compound	space group	case	method	remark	magnetic moment per atom [μB/atom]
1T-CrS2	-	-	rev-vdW-DF2	-	0.69
FeCuK2F6	P4/mmm	-	AM05	-	0.45
NiFeO2	C2/m	-2.25% uniaxial strain along [010]	PBEsol	-	0.00
FePtPd2Ni4	P4mm	-	PBEsol	-	0.80
TiCdSnTe4	R3m	-	rVV10	-	0.06
1T-VCl2	P-3m1	-	LDA (VWN)	not the ground state	1.00
TiBiFe2O6	R3	+2% biaxial strain in the (0001) plane, other dimensions held	PBEsol	-	0.01
NbNi3Na2O8	R-3m	-	PBE+U	-	0.21
CrBN2	P-6m2	-	r2SCAN+rVV10	-	0.52
FePtPdNi	R3m	-	LAK	-	1.08
Ni2PdPt3Fe2	Pmm2	-	WC	-	1.16
Cu9Ni	P-6m2	-2% uniaxial strain along [11-20]	PBEsol	-	0.00